Calculated properties

1. hydroxylated α-Al2O3(0001) surface with 15.3 bridging OH groups per nm², Al atom (bonded to 3 Br, and to 3 O of the surface) of intact adsorbed AlBr3, coverage 0.73 per nm²: PBEsol ΔSCF on r2SCAN+rVV10 geometries (remark: its lab check passed, but had no case like this; its calibration, in a metal, may not carry over) Al 2p3/2 binding energy (referenced to the vacuum level of the adsorbate-free surface, calibrated to one measured line) 78.50 eV